| Crystal | Case | Method | Remark | Initial-state contribution to the substrate-referenced oxygen 1s binding-energy shift [eV] |
|---|---|---|---|---|
| α-cristobalite SiO2(101) with 4.9 single silanols per nm² | O atom (in C7H12HfNO2; bonded to O and Hf) of the adsorbed product of the step O-Hf(C5H5)(NMe2)2* + H2O2 → O-Hf(C5H5)(NMe2)(OOH)* + HNMe2 (earlier: HfCp(NMe2)3 binds at O-H and loses NMe2 as HNMe2), coverage 0.61 per nm² | r2SCAN ΔSCF on r2SCAN+rVV10 geometries | its lab check passed, but had no case like this; the product may have lower forms | 0.66 |
| clean monoclinic HfO$_{2}$($\bar{1}$11) surface | O atom (in HO2; bonded to O, and to 2 Hf of the surface) of reacted H2O2 (split into HO2 (on Hf) and H (on O)), coverage 0.76 per nm² | r2SCAN ΔSCF on r2SCAN+rVV10 geometries | its lab check passed, but had no case like this; other products may be lower | 1.35 |
| amorphous Al$_{2}$O$_{3}$ surface at a coverage of 7.2 OH per nm² | O atom (bonded to C, and to Al of the surface) of intact adsorbed acetone, coverage 0.90 per nm² | r2SCAN ΔSCF on r2SCAN+rVV10 geometries | one small patch, and a learned potential made the glass; the surface is metastable, as it has a lower form | 2.24 |